1. amorphous InGaZnO4 of low density (5.53 g/cm³), O atom (bonded to 2 In, 1 Ga and 1 Zn; 3.95 Å from the defect) at an O vacancy with one H 2.5 Å away (charge -1; as H on metal; the missing O was bonded to 4 In; the metals nearest to the vacant site are In at 1.9 Å, In at 2.0 Å, In at 2.5 Å, In at 2.7 Å and Ga at 3.6 Å): LAK on r2SCAN geometries (remark: such values missed their lab check; a learned potential made the glass; metals trap two of the electrons, and in HSE06 such forms are almost never as stable as charge +1; includes a lasting rearrangement of the glass; the sign means little, as η is near 1) quadrupole coupling C_Q of ¹⁷O -2.19 MHz